DFT results

B3LYP-D4/C-PCM run on first intermediate in the aqueous cleavage of the Si-N bond of SiF2-NH in the ring SiF2NH(SiH2NH)3 (a cluster model of silicon nitride) by H3PO4, 3 further explicit waters, etchant at 1 mol/L, associative path; at this point: adduct finished: Si-N bond distance (bond to the leaving group) = 1.709 Å, length of the new Si-O bond = 1.770 Å, entering group–reaction centre–leaving group bond angle = 89 degrees
HSE06 hybrid DFT run on an O vacancy with added S near the interface of amorphous Al2O3 on amorphous InGa3Zn2O8, 0.3 Å into the amorphous InGa3Zn2O8 from interface 1 (remark: one site in one model; includes a wider rearrangement of the stack; a lower structure may be missing; its depth differs with its charge; not checked against measurements) finished: energy required to remove the S atom to a free neutral atom at fixed defect charge +2 = 1.18 eV
rev-vdW-DF2 run on reaction Zr(CH3O)(MeCp)2(CH3)* → Zr(MeCp)2(CH3)* + CH3O* on Al-terminated D023-ZrAl3(110) (remark: this method puts whole depositions too far uphill) finished: ΔE_r (each adsorbed species calculated separately) = -0.62 eV
r2SCAN+rVV10 run on non-crystalline SiO2 bearing 4.1 surface OH groups per nm², reaction O-H* + O-Ta(NtBu)(NMe2)2* → (O)2Ta(NtBu)(NMe2)* + HNMe2 (later ligand exchange; following O-H* + Ta(NtBu)(NMe2)3 → O-Ta(NtBu)(NMe2)2* + HNMe2; the grafted Ta is bonded to one O of the surface), slab area 1.45 nm² per cell (remark: may be largely strain; one patch of a glass that a learned potential made) finished: final length of the Ta-O bond formed in the reaction = 1.98 Å